DFT results

crystal  symmetry  system  theory  remark  E_surf [J/m²]
Nb3W2Mo4  P-3m1  (10-10) surface  r2SCAN  -  3.19
Zr₂Fe₂Ni₅  C2/m, monoclinic  (001) surface  r2SCAN  -  2.16
Pt₂Bi₃Sb  P2₁, monoclinic  (201̄) surface  r2SCAN  -  0.76
Sr₃Hf₂O₇  Cmcm, orthorhombic  (100) surface  r2SCAN  -  0.79
RbAu3Ga2  Pnma  (310) surface  r2SCAN  -  0.62
SrFeO4  I41/a  (100) surface  r2SCAN  -  0.85
TlSb  C2/m, monoclinic  (201) surface  r2SCAN  -  0.22
AgCuMgSiTe₄  I4̄, tetragonal  (110) surface  r2SCAN+rVV10  perhaps lowered by a distortion  0.60
DyFe₂Al  P3̄m1, trigonal  (101̄0) surface  r2SCAN  -  1.46
HfTa4Re5  P4/mmm  (111) surface  r2SCAN  -  3.47
BaSn₃O₄  R3m, rhombohedral  (0001) surface  r2SCAN  -  0.23
Zn₂SeS  P4̄m2, tetragonal  (112) surface  r2SCAN+rVV10  -  0.61